Within DFT-PBEsol, the (10-10) surface of Y3CoAl3Sn2 [P-62m] (6.2 Å film) is found to have a WF of 3.73 eV.